vdW-DF2 predicts that PhNH2 on bare IrO2(110) (coverage 0.83 per nm², intact) (remark: the thin slab distorts) has a shortest adsorbate–surface N–Ir distance of 2.21 angstrom.